First-principles data

Task: estimate the DFT (r2SCAN) result for IrRh (Pmmm) (-1.5% uniaxial strain along [001], other dimensions held).
Answer: DOS near EF (about ±0.2 eV) 1.055 states/eV per atom, ΔE vs. the undeformed cell 6.482 meV/atom and longitudinal stress in uniaxial tension (+) or compression (−) -9.954 GPa

Q: What does PBE+D3(BJ) give for VSn2S6 (P-3m1)?
A: The DOS near EF (about ±0.2 eV) is 0.293 states/eV per atom, the spin polarisation in the vicinity of the Fermi level is 85.69 % and the largest single-site spin moment (m_max) is 1.150 μB.